Calculated properties

M05-2X predicts that CdPbS2 [Amm2] has a calculated Eg of 2.30 eV.
GFN1-xTB (tight binding) gives 3R graphite (C) (under +2.25% shear between [1-100] and [11-20]) an E_strain of 5.624 meV atom⁻¹ and a shear stress component of 9.379 GPa.
PBEsol predicts that Sc2YN3 [P-3m1] (remark: without LO-TO splitting) has a top zone-centre optical mode of 615 cm^-1.
r²SCAN-L gives Al5PtZn [P4/mmm] (constrained to the MgPtAl5 lattice) a density of states N(E) averaged over approximately EF ± 0.2 eV of 0.376 states/eV per atom.
AM05 gives VW2Si2Ge [Cmmm] (constrained to the Ti2VSi2Ge lattice) a density of states N(E) averaged over approximately EF ± 0.2 eV of 0.691 states/eV per atom.
MACE-MPA-0 (machine-learned potential) predicts that MoScN3 [Ama2] (biaxial ε∥ = +4.5%, (100) plane) has a volume per atom of 14.0 Å³/atom.
r2SCAN gives VTi2Si3 [Amm2] (biaxial ε∥ = +1.6%, (100) plane) a lowest optical-branch frequency at the BZ center (negative for an imaginary mode) of 153.1 cm^-1.
optB88-vdW predicts that Al2GaAg2 [P-3m1] has a volume per atom of 19.4 Å³/atom.
WC predicts that Sr4CaTe5 [I4/mmm] has a hole effective mass (harmonic mean over directions) of 0.335 m_0.
HSE06 gives Pt5Ru [C2/m] an enthalpy of formation of 0.00 eV/atom.
PBEsol gives Eu3MgSe2Te2 [R3m] a total magnetic moment per atom of 2.62 μB per atom.
PET-OMat-S (machine-learned potential) predicts that Mg2Cd2STe2Se [Amm2] has a lowest optical-branch frequency at the BZ center (negative for an imaginary mode) of 31.54 cm^-1.
r2SCAN gives MgScAu2 [Fm-3m] a cell parameter a of 6.649 angstrom, a density of 10.47 g/cm³, an avg. NN distance rNN of 2.879 angstrom and a shortest distance between gold and a neighbouring atom of 2.879 angstrom.
LDA predicts that Al3Pt2Y [P6/mmm] has an enthalpy of formation of -1.03 eV/atom.
PBEsol gives CdNi6Ti [P4/mmm] a polycrystalline transverse sound velocity of 3.039 km s⁻¹ and a ΘD (elastic) of 444.6 K.
BEEF-vdW predicts that Cd2GaAlZn4Ba2 [Amm2] has a volume per atom of 25.1 Å³/atom.